HSE06+D3(BJ) gives Ti2Ta2SSe7 in P3m1 a computed band-gap energy of 0.00 eV.